DFT results

1. Li₃Ce₂MnS₆ [C2/m]: r²SCAN magnetic moment at the Ce site 0.60 Bohr magnetons, magnetic moment at the Mn site 4.40 Bohr magnetons
2. AgPd₃Se₆ [P2₁/m]: r²SCAN V/N 22.3 Å^3/atom
3. RbAmO₂ [R-3m]: r²SCAN electron occupation of the 4p subshell per rubidium atom 5.9, Rb 4p-band center vs. VBM (occupied states) -12.95 eV, electron occupation of the 6d subshell per americium atom 1.2, Am 6d-band center vs. VBM (occupied states) -4.46 eV, electron occupation of the 5f subshell per americium atom 6.3, Am 5f-band center vs. VBM (occupied states) -1.27 eV
4. Ca₃Ni₃Cu [Cmcm]: r²SCAN mean Ca Bader volume 14.8 Å³, mean Ni Bader volume 22.9 Å³, mean Cu Bader volume 21.1 Å³